Calculated properties

At the hybrid DFT (HSE06) level, the Cr_Hf defect in HfZrO4 (Pc) (spin-polarized, total moment 3 μB at charge state -1 and 4 μB at charge state -2) (remark: the host also self-traps holes; such values missed their lab check) shows an emission FWHM at 0 K for hole capture in charge state -2 of 0.57 eV. At the HSE06 on r2SCAN geometries level, an O atom (bonded to 3 Ga; 3.13 Å from the defect) at an O vacancy holding two H (charge 0; as two H on metals; the missing O was bonded to 3 Ga; nearest metals Ga at 1.6 Å, Ga at 2.0 Å, Ga at 2.1 Å, Ga at 3.0 Å and Ga at 3.6 Å) in Ga2O3 in the amorphous state (remark: such values missed their lab check; a learned potential made the glass) shows an electric quadrupole coupling constant C_Q of the O-17 nucleus of 5.34 MHz.